Formula; Symmetry; Case; Method; Remark; Result
InGaZnO4; P2/m; Zn on In's site, Ga and Zn ordered in rows, charge 0, spin 1/2, on the In site with 6 O at a mean 2.19 Å, about C2h symmetry, nucleus: Zn with 6 O at 2.04 to 2.29 Å, part of the defect, 2.04 Å from the atom with the most spin; DD-PBE0 on HSE06 geometries; the isotropic part lacks core polarization; "isotropic ⁶⁷Zn hyperfine coupling a -99.1 MHz; axial ⁶⁷Zn hyperfine coupling b (A∥ = a + 2b) -15.3 MHz"
atomic Cl adsorbed on α-quartz SiO2(10-10) with 7.6 vicinal silanols per nm²; -; at an adsorbate coverage of 0.76 per square nanometre; r²SCAN+rVV10; -; "shortest bond from adsorbate Cl to surface O 2.41 Å; shortest hydrogen bond (O-H···Cl, from the surface's H to the acceptor) 2.05 Å"